Compound & Symmetry & System & Functional & Remark & top zone-centre optical mode [cm^-1] \\
\hline
Zn2Mg2SeTe3 & R3m & -1% uniaxial strain along [11-20] & r²SCAN & without LO-TO splitting & 293 \\
Cd$_2$MgTe$_6$Zn$_3$ & Pmm2, #25 & - & GGA-PBEsol & without LO-TO splitting & 287 \\
Au$_2$CoSc$_3$ & P4/mmm, #123 & - & SevenNet-0 (machine-learned potential) & without LO-TO splitting & 203 \\
Cd$_2$NiO$_6$Zn$_3$ & R3, #146 & - & GGA-PBEsol & without LO-TO splitting & 511 \\
GdOSe$_2$Te & P4/nmm, #129 & +2.4% shear strain between [100] and [001] & PET-OMat-S (machine-learned potential) & without LO-TO splitting & 435 \\
L12 TiIr3 & Pm-3m & - & optB88-vdW & without LO-TO splitting & 196 \\
Pt5Li & C2/m & - & GGA-PBEsol & without LO-TO splitting & 424 \\
AlO$_6$RuSr$_2$ & Fm$\bar{3}$m, #225 & +1% biaxial strain in the (001) plane & HSE12s & not the ground state; without LO-TO splitting & 855 \\
AlCuNi$_2$ & P4/mmm, #123 & - & r²SCAN & without LO-TO splitting & 332 \\
C$_2$NiSc & Amm2, #38 & - & SevenNet-l3i5 (machine-learned potential) & without LO-TO splitting & 1357 \\
Cd$_3$MgSe$_6$Zn$_2$ & P3m1, #156 & - & HSE & without LO-TO splitting & 308 \\
ordered InAs$_{0.8}$Sb$_{0.2}$ & I$\bar{4}$m2, #119 & +1.6% uniaxial strain along [001] & SOGGA & without LO-TO splitting & 219 \\
AlBr$_6$RbZn & P312, #149 & - & GGA-PBEsol & without LO-TO splitting & 314 \\
CScZr$_3$ & Pm$\bar{3}$m, #221 & on the lattice of ScZr3O & r²SCAN & without LO-TO splitting & 550 \\
ZrAl3-type InPd$_3$ & I4/mmm, #139 & - & HSE & without LO-TO splitting & 201 \\
CLa$_2$Ru & Immm, #71 & - & MACE-MPA-0 (machine-learned potential) & without LO-TO splitting & 658 \\
ordered Nb$_{0.5}$Ta$_{0.5}$Al & Cmmm, #65 & - & PET-OMAD-S (machine-learned potential) & without LO-TO splitting & 333 \\
Cu$_2$GeSSe$_2$ & Cmc2$_1$, #36 & - & MACE-MPA-0 (machine-learned potential) & without LO-TO splitting & 290 \\
AgInMgTe$_3$ & Cm, #8 & - & r²SCAN & without LO-TO splitting & 257 \\
Na$_2$RbSe$_4$Ta & I$\bar{4}$2m, #121 & at 8 GPa & r²SCAN & without LO-TO splitting & 297 \\
Fe$_2$I$_6$Pb & C2/m, #12 & on the lattice of PbMn2I6 & rVV10 & without LO-TO splitting & 146 \\
BiLiRb$_2$ & Cmcm, #63 & - & HSE & without LO-TO splitting & 410 \\
AgAlSc$_2$ & Cmcm, #63 & - & PET-OMat-S (machine-learned potential) & without LO-TO splitting & 306 \\
MgIn2P2 & R-3m & - & PET-OMat-S (machine-learned potential) & without LO-TO splitting & 265 \\
CuNbZn & Cmcm, #63 & - & r²SCAN & without LO-TO splitting & 270 \\
MoPt$_2$ & Immm, #71 & -1.6% biaxial strain in the (100) plane & GGA-PBEsol & without LO-TO splitting & 199 \\
Mg2ScPd2 & C2/m & +1.6% uniaxial strain along [001] & HSE & without LO-TO splitting & 275 \\
AlAs$_3$In$_3$Sb & Pmm2, #25 & at 2 GPa & GGA-PBEsol & without LO-TO splitting & 345 \\
Pb4CdTe5 & I4/m & - & GFN1-xTB (tight binding) & without LO-TO splitting & 148 \\
AgPd$_2$Y & P4/mmm, #123 & - & GGA-PBEsol & without LO-TO splitting & 194 \\
MoPt$_4$ & I4/m, #87 & +1% biaxial strain in the (001) plane & PET-OMat-S (machine-learned potential) & without LO-TO splitting & 162 \\
GeSeSn$_3$Te$_3$ & Amm2, #38 & - & PET-OMAD-S (machine-learned potential) & without LO-TO splitting & 153 \\